Simulation summary

1. GaAgZnSe2S (P1, no. 1): PBEsol electron effective mass m* 0.08 m₀
2. Al2Sc6CN (Fm-3m, no. 225): PBEsol Poisson's ratio νH in the Hill approximation 0.180, longitudinal wave speed cL in a polycrystal 8.315 km s⁻¹, vt (polycrystal) 5.193 km s⁻¹, Debye temperature ΘD from the average sound velocity 659.2 K